Computed values

| Formula | Symmetry | Functional | Remark | net magnetic moment μ [μB/atom] |
|---|---|---|---|---|
| NaLi2PdH3 | P4/mmm | r2SCAN | - | 0.00 |
| KMg2Zn2As3 | P-4m2 | r2SCAN | - | 0.00 |
| NaMoO3(OH)·H2O | P21 | r2SCAN+rVV10 | - | 0.00 |
| LaAuSn | P-6m2 | r2SCAN | - | 0.00 |
| Cs4AgSnBi2 | Pma2 | r2SCAN+rVV10 | - | 0.00 |
| KCuH2 | C2/c | r2SCAN | - | 0.00 |
| Hg2MoTe2O8 | P-1 | r2SCAN | - | 0.00 |
| Mg2Ru2Al | I4/mmm | PBEsol | the magnetic order is undecided | 0.14 |
| PbMgO(TeO3) | Pnma | r2SCAN+rVV10 | - | 0.00 |
| NH4Cl3 | R3m | optB86b-vdW | - | 0.00 |
| TiPN3 | Amm2 | r2SCAN | - | 0.00 |
| Au2(SO4)3 | Cc | r2SCAN+rVV10 | - | 0.00 |
| AgSb5S8 | P-1 | r2SCAN+rVV10 | - | 0.00 |
| KAuCdPo2 | I-4m2 | r2SCAN+rVV10 | - | 0.00 |
| SrMg2Hg | Cmcm | r2SCAN | - | 0.00 |
| YIr2Ge2 | I4/mmm | r2SCAN | - | 0.00 |